According to r²SCAN, tetragonal NiO (P4_2/mmc) (+2% uniaxial strain along [100], other dimensions held) has a computed electronic band gap of 0.00 eV. When unstrained NiO (Fm-3m) is measured, the band gap is 3.72 eV. According to HSE06@PBE, monoclinic Cd3ZnS4 (Pm) (+0.5% biaxial strain in the (001) plane) has a computed electronic band gap of 2.19 eV.